First-principles data

With r2SCAN meta-GGA, we obtain for CaMg8Ir4 [I4/mmm] a hyperbolic window width of 0.00 eV and an average imaginary part of the interband relative permittivity (800–2500 nm) of 30.

Calculations on ZrAg4Zn5 [P4/mmm, #123] with r2SCAN meta-GGA yield a hyperbolic window width of 0.00 eV and an average imaginary part of the interband relative permittivity (800–2500 nm) of 46.

With r2SCAN meta-GGA, we obtain for ScZr2Pd3 [P4/mmm, #123] a hyperbolic window width of 0.00 eV and an average imaginary part of the interband relative permittivity (800–2500 nm) of 30.

Calculations on Ba2CuAsP [Pmmn, #59] with r²SCAN+rVV10 yield a hyperbolic window width of 0.39 eV and an average imaginary part of the interband relative permittivity (800–2500 nm) of 5.9.

With r2SCAN meta-GGA, we obtain for Sc3Au2 [P4/mbm, #127] a hyperbolic window width of 0.00 eV and an average imaginary part of the interband relative permittivity (800–2500 nm) of 42.

Calculations on AgNb2Se4 [P3m1, #156] with r²SCAN+rVV10 yield a hyperbolic window width of 0.20 eV and an average imaginary part of the interband relative permittivity (800–2500 nm) of 2.6.

With r2SCAN meta-GGA, we obtain for Ni3Cu2 [R-3m, #166] a hyperbolic window width of 0.00 eV and an average imaginary part of the interband relative permittivity (800–2500 nm) of 50.

Calculations on La4NiAu3 [Pmm2, #25] with r2SCAN meta-GGA yield a hyperbolic window width of 0.00 eV and an average imaginary part of the interband relative permittivity (800–2500 nm) of 33.

With r2SCAN meta-GGA, we obtain for Pd3Cd2In2 [R-3m, #166] a hyperbolic window width of 0.00 eV and an average imaginary part of the interband relative permittivity (800–2500 nm) of 41.

With r2SCAN meta-GGA, we obtain for CaCu6Ga4 [P-6m2, #187] a hyperbolic window width of 0.00 eV and an average imaginary part of the interband relative permittivity (800–2500 nm) of 48.

Calculations on FeCo4 [I4/m, #87] with r2SCAN meta-GGA yield a hyperbolic window width of 0.00 eV and an average imaginary part of the interband relative permittivity (800–2500 nm) of 21.

With r2SCAN meta-GGA, we obtain for Sr2PdGa3 [Pmm2, #25] a hyperbolic window width of 0.45 eV and an average imaginary part of the interband relative permittivity (800–2500 nm) of 30.

Calculations on Y4Ru2Pt [R-3m, #166] with r2SCAN meta-GGA yield a hyperbolic window width of 0.00 eV and an average imaginary part of the interband relative permittivity (800–2500 nm) of 43.

With r2SCAN meta-GGA, we obtain for Rh4CuGe2 [R-3m, #166] a hyperbolic window width of 0.00 eV and an average imaginary part of the interband relative permittivity (800–2500 nm) of 27.

Calculations on Sc5MgRh4 [P4/mmm, #123] with r2SCAN meta-GGA yield a hyperbolic window width of 0.00 eV and an average imaginary part of the interband relative permittivity (800–2500 nm) of 41.

Calculations on Sc2Ni6C [P4/mmm, #123] with r2SCAN meta-GGA yield a hyperbolic window width of 0.00 eV and an average imaginary part of the interband relative permittivity (800–2500 nm) of 30.

With r2SCAN meta-GGA, we obtain for La8Al2Ge [C2/m, #12] a hyperbolic window width of 0.00 eV and an average imaginary part of the interband relative permittivity (800–2500 nm) of 47.

Calculations on Mg5Pt2 [Ibam, #72] with r2SCAN meta-GGA yield a hyperbolic window width of 0.00 eV and an average imaginary part of the interband relative permittivity (800–2500 nm) of 31.

With r2SCAN meta-GGA, we obtain for La5Cu4P4O4Cl2 [I4/mmm] a hyperbolic window width of 0.54 eV and an average imaginary part of the interband relative permittivity (800–2500 nm) of 4.8.

Calculations on Y2Ag3Sn [Fmmm] with r2SCAN meta-GGA yield a hyperbolic window width of 0.00 eV and an average imaginary part of the interband relative permittivity (800–2500 nm) of 36.

With r2SCAN meta-GGA, we obtain for BaAg6In12 [R-3m, #166] a hyperbolic window width of 0.00 eV and an average imaginary part of the interband relative permittivity (800–2500 nm) of 79.

Calculations on La5Au4Ga [P4/mmm, #123] with r2SCAN meta-GGA yield a hyperbolic window width of 0.00 eV and an average imaginary part of the interband relative permittivity (800–2500 nm) of 35.

With r2SCAN meta-GGA, we obtain for Zr3Ta [Cmcm, #63] a hyperbolic window width of 0.00 eV and an average imaginary part of the interband relative permittivity (800–2500 nm) of 55.

Calculations on Au8AlSn2 [C2/m, #12] with r2SCAN meta-GGA yield a hyperbolic window width of 0.00 eV and an average imaginary part of the interband relative permittivity (800–2500 nm) of 54.